triclinic Mg4 O8 Sn1 Ti1 (space group P-1, No. 2)
functional: r²SCAN
energy of formation: -2.8 eV/atom

monoclinic La1 Mn1 Ru1 Si2 (space group C2, No. 5)
functional: HSE
remark: doubtful: it includes the strain energy of another functional's geometry
energy of formation: -0.7 eV/atom

tetragonal Au1 In2 Ti3 (space group P4/mmm, No. 123)
functional: RPA@r2SCAN
energy of formation: -0.3 eV/atom

Tl2Ag2SeS (space group I-4m2)
functional: MACE-MPA-0 (machine-learned potential)
energy of formation: -0.2 eV/atom

trigonal Sn3 Ta2 Te10 (space group P-3m1, No. 164)
functional: BEEF-vdW
energy of formation: -0.1 eV/atom

orthorhombic Re1 V1 (space group Imma, No. 74)
functional: r²SCAN
energy of formation: -0.4 eV/atom

trigonal C1 In1 Nb1 V1 (space group P-3m1, No. 164)
functional: SevenNet-l3i5 (machine-learned potential)
energy of formation: -0.4 eV/atom

orthorhombic H1 S1 Sc1 Se1 (space group Cmc2$_{1}$, No. 36)
functional: PET-MAD-S 1.6+D3(BJ) (machine-learned potential)
energy of formation: -1.3 eV/atom

orthorhombic Ga2 La1 Pt1 (space group Cmmm, No. 65)
functional: r²SCAN
energy of formation: -1.0 eV/atom

hexagonal Al1 Fe1 Pt1 (space group P6$_{3}$/mmc, No. 194)
functional: LDA
remark: doubtful: it includes the strain energy of another functional's geometry
energy of formation: -0.5 eV/atom

monoclinic Ag1 Cd2 Sb1 Se4 (space group Cm, No. 8)
functional: PET-OMat-S (machine-learned potential)
energy of formation: -0.3 eV/atom

tetragonal Pd3 Y2 Zn1 (space group P4/mmm, No. 123)
functional: HSE
energy of formation: -0.9 eV/atom

Pt5PdZn4 (space group P4/mmm)
functional: MS0
remark: doubtful: it includes the strain energy of another functional's geometry
energy of formation: -0.5 eV/atom

orthorhombic Co1 Ge1 Ru3 Si2 Zr2 (space group Amm2, No. 38)
functional: WC
remark: doubtful: it includes the strain energy of another functional's geometry
energy of formation: -0.6 eV/atom

rhombohedral Co4 Ga3 Sn1 (space group R-3m, No. 166)
functional: HSE
remark: doubtful
energy of formation: -0.1 eV/atom

trigonal Si2 Sn1 (space group P3m1, No. 156)
functional: GGA-PBEsol
energy of formation: 0.1 eV/atom

nevskite (BiSe) (space group P-3m1, No. 164)
functional: r²SCAN
remark: doubtful: it includes the strain energy of another functional's geometry
energy of formation: -0.3 eV/atom
lab value: formation enthalpy -48.1 kJ/mol, or -0.249 eV/atom (298.15 K, direct synthesis calorimetry)

Nb7W (space group I4/mmm)
functional: HSE
energy of formation: 0.0 eV/atom

orthorhombic Ni7 Ti2 (space group Fmmm, No. 69)
functional: PET-OMat-S (machine-learned potential)
energy of formation: -0.3 eV/atom

tetragonal F5 Fr2 Pt1 (space group P4/mmm, No. 123)
functional: r²SCAN
energy of formation: -2.3 eV/atom

rhombohedral Pd3 Sc4 (space group R-3m, No. 166)
functional: LDA
remark: doubtful: it includes the strain energy of another functional's geometry
energy of formation: -0.7 eV/atom

cubic La1 Mg2 Sr1 (space group Fm-3m, No. 225)
functional: r²SCAN
energy of formation: -0.1 eV/atom

tetragonal Mn1 Pt2 Zr1 (space group P4/mmm, No. 123)
functional: GGA-PBEsol
energy of formation: -0.8 eV/atom

orthorhombic Ba1 Cd1 Ga2 Mg1 (space group F222, No. 22)
functional: GGA-PBEsol
energy of formation: -0.4 eV/atom

Pb4GeSe2Te3 (space group I4mm)
functional: HSE
energy of formation: -0.4 eV/atom

tetragonal N1 Ta8 (space group P4$_{2}$/mnm, No. 136)
functional: PET-OMat-S (machine-learned potential)
energy of formation: -0.3 eV/atom

tetragonal Cu4 Ti1 Y1 Zr6 (space group I4mm, No. 107)
functional: LDA
remark: doubtful: it includes the strain energy of another functional's geometry
energy of formation: -0.1 eV/atom

tetragonal Al5 Co1 Rh4 (space group P4/mmm, No. 123)
functional: r²SCAN
remark: doubtful: it includes the strain energy of another functional's geometry
energy of formation: -1.0 eV/atom

trigonal Pt2 S10 Ti2 V1 (space group P-3m1, No. 164)
functional: LDA
remark: doubtful: it includes the strain energy of another functional's geometry
energy of formation: -1.0 eV/atom

Hf5Mo4 (space group P-3m1)
functional: AM05
energy of formation: 0.0 eV/atom

rhombohedral C2 Hf3 N2 Ta1 (space group R-3m, No. 166)
functional: PET-OMat-S (machine-learned potential)
energy of formation: -1.4 eV/atom

MgSiO$_{3}$ perovskite
functional: GGA-PBEsol
energy of formation: -2.8 eV/atom
lab value: formation enthalpy -1457 kJ/mol (Mg-perovskite, 298 K)